Calculated properties

Mg7Au2In (I4/mmm), neutral Mg-on-Au antisite, 50-atom cell, from the pure elements | r2SCAN+D3(BJ) (remark: doubtful: it includes the strain energy of another functional's geometry) | formation energy 2.5 eV
CrMoAg6S8 (Amm2) | PBEsol | ΔE_f -0.2 eV atom⁻¹
K2H6PbO6 (R-3, rhombohedral), P at the O position, 1 of 24 replaced | r2SCAN+rVV10 (remark: doubtful: the result may have an error that comes from the set-up or the analysis) | largest on-site spin moment 0.132 Bohr magnetons
Hf2NbTe2 (hafnium niobium telluride) (I4/mmm, tetragonal), neutral Hf vacancy, 25-atom supercell, elemental reference states | PET-OMat-S (machine-learned potential) (remark: doubtful: it includes the strain energy of another functional's geometry) | formation energy 3.2 eV
Sn2MnTe4 (C2/m), (100) surface, 20.3 Å film | HSE06 | magnetization M 0.6 μ_B/atom
YFeF6 (yttrium iron fluoride), Co at the Fe position in a sheet, doped with 25% cobalt | HSE06 | E_vac − E_CBM 6.3 eV
Au8In2SnPbSb4 (Cmmm, orthorhombic) | WC (remark: doubtful: it includes the strain energy of another functional's geometry) | ΔE_f 0.0 eV atom⁻¹
Ti-Ta compound TiTa2 (I4/mmm, tetragonal), (110)-oriented surface, 11.6 Å thick layer | HSE06 (remark: doubtful: it includes the strain energy of another functional's geometry) | E_surf 2.3 J m-2